r2SCAN+rVV10 gives F$\bar{4}$3m BN (110) on a F$\bar{4}$3m SiC (110) substrate a work of separation per unit area of 1.74 J/m2, a minimum distance across the interface d$_{min}$ of 1.62 Å and an interface dipole potential of 0.130 eV.

r2SCAN+rVV10 predicts that R$\bar{3}$m Bi$_2$Se$_3$ (0001) on a P2/c ScTaO$_4$ (010) substrate has a work of separation per unit area of 0.344 J/m2, a minimum distance across the interface d$_{min}$ of 2.98 Å and an interface dipole potential of -0.173 eV.